Computed values

[GGA-PBEsol] TiNbCN [R3m], on the lattice of ZrNbCN: mean density of states in a window of roughly ±0.2 eV centred on EF = 0.400 states/eV per atom, average band velocity magnitude at EF = 5.492 10⁵ m/s, direction-averaged ωp = 5.816 eV, unscreened plasma energy in the basal plane = 6.402 eV, intraband plasma frequency ωp (E ∥ c) = 4.419 eV, orientationally averaged ρλ figure of merit = 9.143 10⁻¹⁶ Ω m²